Experiment gives MgTiO3 (geikielite, R-3) a band gap of 3.7 eV. GGA-PBEsol gives orthorhombic perovskite MgTiO₃ a calculated band gap E_g of 2.4 eV.
DFT-LDA gives Ca3SnGe5P6 (Cm) a calculated band gap E_g of 0.0 eV.
HSEsol gives GeP₄S₇ (P-3m1) a calculated band gap E_g of 0.5 eV.
DFT-LDA predicts that PtTaF₆ (C2/m) has a calculated band gap E_g of 0.0 eV.